{"compound": "BaLaGaO₄", "space_group": "P2₁/m", "method": "DFT-r2SCAN", "electric field gradient Vzz at Ba [×10²¹ V/m²]": -11.9, "EFG asymmetry parameter η at the Ba site": 0.25, "size of the Ba NMR quadrupolar coupling CQ [MHz]": 67.7, "highest-frequency Ba NQR line [MHz]": 34.2, "electric field gradient Vzz at La [×10²¹ V/m²]": 13.1, "EFG asymmetry parameter η at the La site": 1}
{"compound": "Hf6CuTe2", "space_group": "P-62m", "method": "DFT-r2SCAN", "electric field gradient Vzz at Cu [×10²¹ V/m²]": -5.08, "EFG asymmetry parameter η at the Cu site": 0.00, "size of the Cu NMR quadrupolar coupling CQ [MHz]": 27.0, "highest-frequency Cu NQR line [MHz]": 13.5, "electric field gradient Vzz at Te [×10²¹ V/m²]": -3.64, "EFG asymmetry parameter η at the Te site": 0.00}
{"compound": "Nb₃SeS₃", "space_group": "P6₃/m", "method": "DFT-r2SCAN", "electric field gradient Vzz at Nb [×10²¹ V/m²]": -4.93, "EFG asymmetry parameter η at the Nb site": 0.54, "size of the Nb NMR quadrupolar coupling CQ [MHz]": 38.1, "highest-frequency Nb NQR line [MHz]": 6.20, "electric field gradient Vzz at Se [×10²¹ V/m²]": 1.62, "EFG asymmetry parameter η at the Se site": 0.00}
{"compound": "SrMgInAl2", "space_group": "Imm2", "method": "DFT-r2SCAN", "electric field gradient Vzz at Sr [×10²¹ V/m²]": 2.32, "EFG asymmetry parameter η at the Sr site": 0.03, "size of the Sr NMR quadrupolar coupling CQ [MHz]": 17.1, "highest-frequency Sr NQR line [MHz]": 2.85, "electric field gradient Vzz at Mg [×10²¹ V/m²]": -1.08, "EFG asymmetry parameter η at the Mg site": 0.40}
{"compound": "Nb₆P₂N", "space_group": "C2/m", "method": "DFT-r2SCAN", "electric field gradient Vzz at P [×10²¹ V/m²]": 1.45, "EFG asymmetry parameter η at the P site": 0.11, "electric field gradient Vzz at N [×10²¹ V/m²]": -0.35, "EFG asymmetry parameter η at the N site": 0.20, "size of the N NMR quadrupolar coupling CQ [MHz]": 0.172, "highest-frequency N NQR line [MHz]": 0.138}
{"compound": "Pr3Sn", "space_group": "Pm-3m", "method": "DFT-r2SCAN", "electric field gradient Vzz at Sn [×10²¹ V/m²]": 0.00}
{"compound": "ScZr4Ti", "space_group": "C2/c", "method": "DFT-r2SCAN", "electric field gradient Vzz at Sc [×10²¹ V/m²]": -2.54, "EFG asymmetry parameter η at the Sc site": 0.46, "size of the Sc NMR quadrupolar coupling CQ [MHz]": 13.5, "highest-frequency Sc NQR line [MHz]": 2.84, "electric field gradient Vzz at Ti [×10²¹ V/m²]": 4.38, "EFG asymmetry parameter η at the Ti site": 0.21}
{"compound": "C₅H₃ClN₆Pd", "space_group": "C2/c", "method": "r²SCAN+rVV10", "electric field gradient Vzz at Cl [×10²¹ V/m²]": 20.4, "EFG asymmetry parameter η at the Cl site": 0.18, "size of the Cl NMR quadrupolar coupling CQ [MHz]": 40.2, "highest-frequency Cl NQR line [MHz]": 20.2}
{"compound": "Fe₂NiIr₆", "space_group": "P4₂/mnm", "method": "DFT-r2SCAN", "electric field gradient Vzz at Fe [×10²¹ V/m²]": -1.56, "EFG asymmetry parameter η at the Fe site": 0.05, "electric field gradient Vzz at Ni [×10²¹ V/m²]": -1.74, "EFG asymmetry parameter η at the Ni site": 0.85, "size of the Ni NMR quadrupolar coupling CQ [MHz]": 6.82, "highest-frequency Ni NQR line [MHz]": 3.80}
{"compound": "NiPt₃Te₈", "space_group": "C2/m", "method": "r²SCAN+rVV10", "electric field gradient Vzz at Ni [×10²¹ V/m²]": 1.01, "EFG asymmetry parameter η at the Ni site": 0.01, "size of the Ni NMR quadrupolar coupling CQ [MHz]": 3.96, "highest-frequency Ni NQR line [MHz]": 1.98}
{"compound": "CaNiGeSi", "space_group": "Cmcm", "method": "DFT-r2SCAN", "electric field gradient Vzz at Ca [×10²¹ V/m²]": 1.41, "EFG asymmetry parameter η at the Ca site": 0.52, "size of the Ca NMR quadrupolar coupling CQ [MHz]": 1.39, "highest-frequency Ca NQR line [MHz]": 0.290, "electric field gradient Vzz at Ni [×10²¹ V/m²]": 1.48, "EFG asymmetry parameter η at the Ni site": 0.75}
{"compound": "LaAgZn₂Al", "space_group": "Imm2", "method": "DFT-r2SCAN", "electric field gradient Vzz at Al [×10²¹ V/m²]": 0.59, "EFG asymmetry parameter η at the Al site": 0.23, "size of the Al NMR quadrupolar coupling CQ [MHz]": 2.11, "highest-frequency Al NQR line [MHz]": 0.626}
{"compound": "Ba₂Ir₂Sn₂B", "space_group": "C2/m", "method": "DFT-r2SCAN", "electric field gradient Vzz at Ba [×10²¹ V/m²]": 5.11, "EFG asymmetry parameter η at the Ba site": 0.23, "size of the Ba NMR quadrupolar coupling CQ [MHz]": 29.1, "highest-frequency Ba NQR line [MHz]": 14.7, "electric field gradient Vzz at Sn [×10²¹ V/m²]": 15.5, "EFG asymmetry parameter η at the Sn site": 0.55}
{"compound": "Sc₂CoGaC", "space_group": "P4/mmm", "method": "DFT-r2SCAN", "electric field gradient Vzz at C [×10²¹ V/m²]": -0.65, "EFG asymmetry parameter η at the C site": 0.37}
{"compound": "TlCrTiCl6", "space_group": "C2/c", "method": "r²SCAN+U+rVV10", "electric field gradient Vzz at Ti [×10²¹ V/m²]": 7.20, "EFG asymmetry parameter η at the Ti site": 0.24, "size of the Ti NMR quadrupolar coupling CQ [MHz]": 43.0, "highest-frequency Ti NQR line [MHz]": 9.16}
{"compound": "RbLi₂AsSe₄", "space_group": "I4̄2m", "method": "r²SCAN+rVV10", "electric field gradient Vzz at Rb [×10²¹ V/m²]": 0.121, "EFG asymmetry parameter η at the Rb site": 0.00, "size of the Rb NMR quadrupolar coupling CQ [MHz]": 0.391, "highest-frequency Rb NQR line [MHz]": 0.196, "electric field gradient Vzz at Li [×10²¹ V/m²]": 0.132, "EFG asymmetry parameter η at the Li site": 0.00}